We ran LDA+U on vanadium replacing Si (site 2 of 2) in SiO$_2$ (space group #72) (sublattice concentration 1/12) and found that its net μ$_{spin}$ per cell is 1 μ_B and its largest atomic spin magnetic moment is 0.942 μ_B.
When a Co-for-Cu substitution in Be2CuGaSe4 (space group I-42m) (1 in every 4 substituted) is calculated with DFT-PBEsol, the net μ$_{spin}$ per cell is 1.999 μ_B and the largest atomic spin magnetic moment is 1.670 μ_B.
We ran DFT (r2SCAN) on Bi$_{Pd}$ (site 2 of 2) in Pd$_3$CaBa$_2$O$_6$ (space group #69) (sublattice concentration 1/6) and found that its net μ$_{spin}$ per cell is 1 μ_B and its largest atomic spin magnetic moment is 0.136 μ_B.
We ran SCAN+rVV10 on neutral Vac$_{Te}$ in AcKSeTe (space group #160) (28 atoms/cell) and found that its net μ$_{spin}$ per cell is 0.000 μ_B and its largest atomic spin magnetic moment is 0.000 μ_B.
When Au$_{Si}$ in zincblende SiGe (with 6.25% gold) is calculated with DFT-PBEsol (remark: doubtful: the moment doesn't fit the electron count, so bands are partly filled on this k-mesh), the net μ$_{spin}$ per cell is 0.696 μ_B and the largest atomic spin magnetic moment is 0.073 μ_B.
When Ti$_{Al}$ (site 1 of 2) in Al$_2$In$_4$P$_5$As (space group #25) (sublattice concentration 1/4) is calculated with vdW-DF-cx (remark: doubtful), the net μ$_{spin}$ per cell is 0.999 μ_B.
When neutral Cu$_{i}$ in Cu$_2$BeCl$_4$ (space group #121) (35 atoms/cell) is calculated with DFT (LDA) (remark: doubtful: the moment doesn't fit the electron count, so bands are partly filled on this k-mesh), the net μ$_{spin}$ per cell is 0.776 μ_B and the largest atomic spin magnetic moment is 0.118 μ_B.
We ran DFT-PBEsol on neutral Vac$_{Ca}$ (site 2 of 2) in Ca$_4$BaTe$_5$ (space group #12) (30 atoms/cell) (remark: doubtful) and found that its net μ$_{spin}$ per cell is 0.250 μ_B and its largest atomic spin magnetic moment is 0.033 μ_B.